First-principles data

VMn2Ge (space group P4/mmm) by TM => atomic volume 11.7 Å³/atom